First-principles data

Compound; Case; Functional; Remark; Result
one O atom on a free-standing h-BN sheet, one layer thick, with a 21.8° tilt boundary of pentagonal and heptagonal rings containing B–B bonds; the relaxed defect's two sides differ, and one is called the upper; transition-state theory on r2SCAN+rVV10; "not checked against measurements; bonds of the sheet break open; only between two bound sites, not for getting free; leaving the opening costs more; rough, by a factor of ten or more; no tunnelling"; "log10(k / s⁻¹) for passage through the sheet from the landing site on approach from above, 25 °C -25.2; log10 of the prefactor for crossing the barrier through the sheet in s⁻¹ (from where it lands from above, 25 °C) 12.7; log10(k / s⁻¹) for passage through the sheet from the landing site on approach from above, 400 °C -3.9; log10 of the prefactor for crossing the barrier through the sheet in s⁻¹ (from where it lands from above, 400 °C) 12.9"
one S atom on a free-standing h-BN sheet, one layer thick, with a 21.8° tilt boundary of pentagonal and heptagonal rings containing B–B bonds; the relaxed defect's two sides differ, and one is called the upper; transition-state theory on HSE06-D3(BJ) on r2SCAN+rVV10 geometries; "not checked against measurements; bonds of the sheet break open; a lower site may be missing; the atom probably desorbs more easily than it passes; rough, by a factor of ten or more; no tunnelling"; "log10(k / s⁻¹) for passage through the sheet from the landing site on approach from above, 25 °C -69.9; log10(k / s⁻¹) for passage through the sheet from the landing site on approach from above, 400 °C -23.9"